Calculated properties

Calculations on Zn12Sn12BiAs6P17 [C2] with r2SCANh yield a V/N of 24 Å³/atom. Calculations on a (0001)-oriented surface of tantalum carbide (Ta3C) [P63/mmc] with DFT-r2SCAN yield a γ_surf of 2.7 J/m2. With DFT-HSE06, we obtain for Mg10(CN2)9BrCl [P3m1] a calculated direct band gap of 3.60 eV. Calculations on a (001)-oriented intermetallic Co3Ga4 surface [I-4m2] with RPBE (remark: on the first side of (001), nearest to Ga) yield a RPBE activation energy for H2 dissociation from the gas phase of 0.36 eV. Calculations on Li4(BH4)(NH2)3 [I213] with DFT-r2SCAN yield a net spin moment of 0.0 μ_B/atom. With DFT-r2SCAN, we obtain for yttrium zirconium tin antimonide (Y3Zr2Sn2Sb) [P4/nmm] a bulk modulus K of 72 GPa. With r2SCAN+rVV10, we obtain for mercury beryllium telluride (HgBe3Te4) [P-4m2] a modulus of rigidity (G) of 30 GPa and an elastic modulus of 77 GPa. Calculations on YBe2AlB12 [C2/c] with DFT-r2SCAN yield a bulk modulus K of 192 GPa. Calculations on intermetallic PdCu2Be6 [Imma] with r2SCAN+rVV10 yield a net spin moment of 0.0 μ_B/atom. With optB88-vdW, we obtain for FeSbSe [P21/c] a net spin moment of 0.0 μ_B/atom. With DFT (LDA), we obtain for mercury scandium hafnium nitride (HgSc2Hf2N3) [P63/mmc] an E_form of -1.8 eV per atom. Experimentally, Mn4Si7 (P-4c2) has a band gap of 0.6 eV (from intrinsic conduction above 500 C, compositions MnSi1.73 to MnSi1.75). Calculations on Mn4Si7 [P-4c2] with DFT-HSE06 yield a calculated Eg of 0.6 eV. Calculations on gallium aluminum arsenide (Ga2Al7As9) [P3m1] with DFT-HSE06 yield a calculated direct band gap of 2.12 eV and a calculated E_gap with SO coupling of 1.77 eV. Calculations on calcium scandium aluminum oxide (CaScAl3O7) [P-1] with a search for surface states (r2SCAN) yield a calculated total extent of surface states into the band gap of 0.52 eV, a calculated intrusion of filled surface bands into the bulk gap of 0.52 eV and a calculated band gap narrowing due to unoccupied surface states of 0.00 eV. Calculations on iron aluminum boride (Fe2AlB2) [Pbam] with DFT-r2SCAN yield an E_form of -0.3 eV per atom. Calculations on barium tantalum vanadium oxide (Ba3Ta2VO9) [P-3m1] with DFT-r2SCAN yield a bulk modulus K of 151 GPa. With DFT-r2SCAN, we obtain for TiTaVCo3Ge2Bi [Cm] an E_form of -0.3 eV per atom. With r2SCAN+rVV10, we obtain for NiCoCrNbO6 [R-3] a modulus of rigidity (G) of 80 GPa and an elastic modulus of 212 GPa. With DFT-r2SCAN, we obtain for Na3FeCrV3O12 [Ia-3] a V/N of 12 Å³/atom. Calculations on Ag5IF4 [C2/m] with DFT-r2SCAN yield a net spin moment of 0.0 μ_B/atom. With a fit to the RPA's screening (on r2SCAN's bands), we obtain for thallium scandium selenide (TlScSe2) [R-3m] a range-separation parameter μ of 1.23 Å⁻¹. Calculations on NaNbSe2 [P63/mmc] with r2SCAN+rVV10 yield a modulus of rigidity (G) of 47 GPa and an elastic modulus of 115 GPa. With DFT-r2SCAN, we obtain for the (110) surface of NbMnCo2 [P4/mmm] a work function of 4.5 eV. Calculations on Li2HgGeO4 [Pmn21] with DFT-r2SCAN yield a net spin moment of 0.0 μ_B/atom.